DFT results

| Formula | System | Functional | Remark | Difference in zero-point energy between the product and the separated reactants (product minus reactants) [eV] |
|---|---|---|---|---|
| clean Si(001)-(2×1) terraces separated by rebonded SB steps | reaction SiH2Cl2(g) → SiHCl2* + H* (dissociative adsorption) at two neighbouring rebonded atoms at a step's foot (bare Si and bare Si), 4.73 nm² cell | r2SCAN+rVV10 | a structure isn't fully relaxed; the steps were kept buckled, though a level form with spins is lower in some methods | 0.03 |